Within r2SCAN, Ni on Ta's site in ferroelectric LiTaO3 (space group R3c) is found to have a Ni site-projected magnetic moment inside the PAW augmentation sphere, defect charge +2 of -0.04 μ_B, a Ni site-projected magnetic moment inside the PAW augmentation sphere, defect charge -2 of 0.91 μ_B and a Ni site-projected magnetic moment inside the PAW augmentation sphere, defect charge -3 of 1.66 μ_B.